## BaCaPt2Ga4 (Amm2)
r2SCAN meta-GGA results
plasma frequency: 3.87 eV
√⟨v_F²⟩: 5.38 ×10⁵ m/s
ρλ: 19.2 ×10⁻¹⁶ Ω m²
minimum plasma frequency: 3.58 eV
largest principal value of ωp: 4.29 eV
figure of merit ρλ along the optimal transport axis: 15.9 ×10⁻¹⁶ Ω m²

## SrLaSn2 (Pmc21, no. 26)
r2SCAN meta-GGA results
plasma frequency: 2.30 eV
√⟨v_F²⟩: 3.25 ×10⁵ m/s
ρλ: 34.4 ×10⁻¹⁶ Ω m²
minimum plasma frequency: 1.39 eV
largest principal value of ωp: 3.43 eV
figure of merit ρλ along the optimal transport axis: 17.0 ×10⁻¹⁶ Ω m²

## BaInGa2Ge (Imm2, no. 44)
r2SCAN meta-GGA results
plasma frequency: 4.49 eV
√⟨v_F²⟩: 9.10 ×10⁵ m/s
ρλ: 24.2 ×10⁻¹⁶ Ω m²
minimum plasma frequency: 1.91 eV
largest principal value of ωp: 5.73 eV
figure of merit ρλ along the optimal transport axis: 14.9 ×10⁻¹⁶ Ω m²

## Cu2CrTi3S8 (R-3m, no. 166)
r2SCAN meta-GGA results
plasma frequency: 1.77 eV
√⟨v_F²⟩: 2.47 ×10⁵ m/s
ρλ: 40.9 ×10⁻¹⁶ Ω m²
minimum plasma frequency: 1.13 eV
largest principal value of ωp: 2.01 eV
figure of merit ρλ along the optimal transport axis: 32.0 ×10⁻¹⁶ Ω m²

## Y4Pd3Au (Pmm2)
r2SCAN meta-GGA results
plasma frequency: 4.14 eV
√⟨v_F²⟩: 4.86 ×10⁵ m/s
ρλ: 15.2 ×10⁻¹⁶ Ω m²
minimum plasma frequency: 3.09 eV
largest principal value of ωp: 4.92 eV
figure of merit ρλ along the optimal transport axis: 11.1 ×10⁻¹⁶ Ω m²

## Pd7Ga3 (C2/m)
r2SCAN meta-GGA results
plasma frequency: 3.81 eV
√⟨v_F²⟩: 5.35 ×10⁵ m/s
ρλ: 19.5 ×10⁻¹⁶ Ω m²
minimum plasma frequency: 2.80 eV
largest principal value of ωp: 4.50 eV
figure of merit ρλ along the optimal transport axis: 15.4 ×10⁻¹⁶ Ω m²

## ZrTiPdAg (P4mm)
r2SCAN meta-GGA results
plasma frequency: 3.15 eV
√⟨v_F²⟩: 4.11 ×10⁵ m/s
ρλ: 21.7 ×10⁻¹⁶ Ω m²
minimum plasma frequency: 2.85 eV
largest principal value of ωp: 3.30 eV
figure of merit ρλ along the optimal transport axis: 20.3 ×10⁻¹⁶ Ω m²

## Zn4Ga (R-3m, no. 166)
r2SCAN meta-GGA results
plasma frequency: 10.40 eV
√⟨v_F²⟩: 15.0 ×10⁵ m/s
ρλ: 7.11 ×10⁻¹⁶ Ω m²
minimum plasma frequency: 8.80 eV
largest principal value of ωp: 11.12 eV
figure of merit ρλ along the optimal transport axis: 6.44 ×10⁻¹⁶ Ω m²